Computed values

vdW-DF-cx gives ScTiCo4Ga6 (Amm2) (remark: doubtful: the average over energy may be far from the value at the Fermi level itself, and can even change the other way) a density of electronic states g(E) within roughly 0.4 eV on either side of the Fermi level of 0.671 states/eV per atom.
r²SCAN predicts that HfZr2NbN4 (P2/m) has a density of electronic states g(E) within roughly 0.4 eV on either side of the Fermi level of 0.357 states/eV per atom.
HSE12s gives As_Ge (site 1 of 13) in SnGe13C2 (Cm) (1-in-39 replacement) a density of electronic states g(E) within roughly 0.4 eV on either side of the Fermi level of 0.149 states/eV per atom.
HSE12s predicts that W2Mo5C7 (P-6m2) has a density of electronic states g(E) within roughly 0.4 eV on either side of the Fermi level of 0.148 states/eV per atom, a VRH shear modulus G of 301.8 GPa, a VRH Young's modulus of 728.2 GPa, an elastic stiffness coefficient c11 of 751.9 GPa, an elastic stiffness coefficient c12 of 248.3 GPa and an elastic stiffness coefficient c13 of 177.4 GPa.